[RPBE//rev-vdW-DF2] SiH₄ on Ru(0001) with 3.1 Me-amd nm⁻² preadsorbed, 1.59 nm² cell, Me-amd: N,N'-dimethylacetamidinate (remark: the same calculation in rev-vdW-DF2 missed its lab check on clean surfaces; an adsorbed state may be short-lived; it may split as it lands): adsorption energy (negative if bound) = -0.29 eV
[rev-vdW-DF2] Si₂Cl₆ adsorbed on Ni-terminated δ-Ni₂Si(100) (axes b < a < c) precovered with 13.4 Si per nm², in-plane cell area 1.05 nm² (remark: this method missed its lab check on clean surfaces): adsorption energy (negative if bound) = -0.60 eV
[rev-vdW-DF2] WOF₄ on tetragonal WSi₂(112), Si-terminated, precovered with N(CH₃)₂ (3.2 nm⁻²), in-plane cell area 1.24 nm² (remark: this method missed its lab check on clean surfaces): adsorption energy (negative if bound) = -0.71 eV, change in adsorption energy from the clean surface (positive if weaker) = -0.15 eV
[r2SCAN+rVV10] atomic N adsorbed on amorphous Si2N2O with 1.7 NH2, 3.4 OH and 3.4 NH per nm², surface coverage 0.85 /nm² (remark: not checked against measurements; one small patch, and a learned potential made the glass; the surface is metastable, as it has a lower form; a bond of the surface opens): adsorption energy (negative if bound) = -2.73 eV, adsorption energy (against half a free N2 molecule) = 2.06 eV
[r2SCAN+rVV10//rev-vdW-DF2] CH3CH2CH2CH3 adsorbed on Ir(100) (remark: the same calculation in rev-vdW-DF2 missed its lab check): adsorption energy (negative if bound) = -0.72 eV, formation energy (against CH4(g) and H2(g)) = 1.49 eV
[RPBE-D3//r2SCAN+rVV10] GaEt3 adsorbed on bare rutile SnO2(110), adsorbed without dissociation, 0.78/nm² (remark: not checked against measurements; its spin isn't that in which it was relaxed; partly dissociated, with a bond stretched by over 18%; the gap nearly closes, so it's sensitive to the cell and method; depends on the slab's thickness; at best metastable, as a reacted form is lower in r2SCAN+rVV10): adsorption energy (negative if bound) = -1.43 eV
[RPBE//rev-vdW-DF2] RuCp2 adsorbed on Al-terminated RuAl(100) (remark: the same calculation in rev-vdW-DF2 missed its lab check): adsorption energy (negative if bound) = 0.17 eV
[rev-vdW-DF2] Si₂H₆ on Si-terminated tetragonal MoSi₂(112) with 4.8 preadsorbed Cl atoms per nm², in-plane cell area 1.24 nm² (remark: this method missed its lab check on clean surfaces): adsorption energy (negative if bound) = -0.32 eV, change in adsorption energy from the clean surface (positive if weaker) = 0.06 eV
[RPBE-D3//r2SCAN+rVV10] CH₄ on chlorinated α-phase Al₂O₃(0001), terminal Cl density 5.1 nm⁻², bridging OH density 5.1 nm⁻², adsorbed without dissociation, 0.73/nm² (remark: not checked against measurements): adsorption energy (negative if bound) = -0.11 eV
[rev-vdW-DF2] SiF2I2 adsorbed on Si-terminated ZrSi2(021) (axes c < a < b) (remark: this method missed its lab check; some starts fell apart, so it may be short-lived): adsorption energy (negative if bound) = -0.61 eV, formation energy (against HF(g), SiH4(g), HI(g) and H2(g)) = -4.37 eV
[r2SCAN+rVV10 in VASP] CO adsorbed on F-terminated Si(111), with one F on each top Si atom, adsorbed without dissociation, 0.87/nm² (remark: not checked against measurements; an idealized termination): adsorption energy (negative if bound) = -0.09 eV
[r2SCAN+rVV10] adsorbed H₂ on bare Ni(111), adsorbed without dissociation, 1.20/nm² (remark: this method missed its lab check; partly dissociated, with a bond stretched by over 18%; at best metastable, as a reacted form is lower in r2SCAN+rVV10): adsorption energy (negative if bound) = -0.34 eV